First-principles data

Task: estimate the RPBE//rev-vdW-DF2 result for CH₃CH₂C(ads) → CH₃CHC(ads) + H(ads) on the Mo(110) surface.
Answer: activation barrier from the adsorbed reactant 0.57 eV

Q: What does r²SCAN+rVV10//rev-vdW-DF2 give for splitting of CHCCHCHC* into co-products CCHCHC* and CH* on the (101̄1) face of ruthenium (remark: the same calculation in rev-vdW-DF2 missed its lab check)?
A: The activation barrier from the adsorbed reactant is 0.56 eV.